| crystal | space group | system | functional | result |
|---|---|---|---|---|
| hexagonal MnIn | P6/mmm | - | HISS | lowest optical phonon at the zone centre (negative if imaginary) 53.45 cm⁻¹ |
| monoclinic CsVBr6 | C2/m | - | PET-OMat-S (machine-learned potential) | lowest optical phonon at the zone centre (negative if imaginary) 26.75 cm⁻¹ |
| rhombohedral RbSrCaO6I | R3 | P = 10 GPa | r2SCAN+D4 | lowest optical phonon at the zone centre (negative if imaginary) 105.8 cm⁻¹; mean electronic relative permittivity 3.179; long-wavelength refractive index (mean over directions) 1.783; birefringence (extraordinary less ordinary index) -0.006 |
| orthorhombic Cd3STe2 | Imm2 | - | PBEsol+D4+SOC | lowest optical phonon at the zone centre (negative if imaginary) 32.96 cm⁻¹ |